Task: estimate the r2SCAN molecular dynamics result for the recoil ejection of F from the surface of Si0.5Ge0.5 (100) (2×1) dimer-reconstructed surface, one H per dimer atom, partly F-substituted (6.5 F/nm² in place of H) (kick along the outward normal to the F atom, which has 1 F-Si bond to the surface and is outermost, 1.22 nm² cell at 0 K) (remark: not checked against measurements; may be off, as the trajectory didn't conserve energy well).
Answer: outward translational energy of desorbed F3Si (estimated, 4.745 eV recoil) 0.03 eV